Computed values

We ran HSE06 on SrAg5 [P6/mmm] (+1.5% biaxial strain in the (11-20) plane) and found that its density of states within about 0.2 eV of the Fermi energy is 0.324 states/eV per atom, its E(ε) − E(0) is 2.358 meV per atom and its average in-plane stress (tensile positive) is 1.101 GPa.